HSE06 hybrid DFT gives Al3O3N (R-3m) a calculated minimum vertical gap between the valence and conduction bands of 5.86 eV. GGA-PBEsol predicts that Li3Ti2O5 (C2/m) (wavelength: 633, thickness: 200) has a lowest principal plasma energy of 1.02 eV, an energy width ΔE of the transparent range above the lowest plasmon resonance of 1.10 eV, an optical reflectance for 633 nm light of 14 %, a plasmonic figure of merit −ε′/ε″ at 633 nm of 0.00, a CIELAB L* of 41 and an a* (+ red, − green) of 8. r2SCAN+rVV10 gives TlSr2BiS4 (Cmmm) a density ρ of 5.53 g cm⁻³, a decomposition energy (negative if stable) of -9 meV atom⁻¹ and an atomisation energy per atom of 4.14 eV/atom. PBEsol, quasi-harmonic to first order gives HfNb4SnC4 (R-3m) a mean linear thermal expansivity at room temperature calculated with the PBEsol functional of 5.7 ppm/K, an average α_L (PBEsol, 300–1000 K) of 6.6 ppm/K and a mode-averaged Grüneisen parameter at room temperature calculated with the PBEsol functional of 1.52.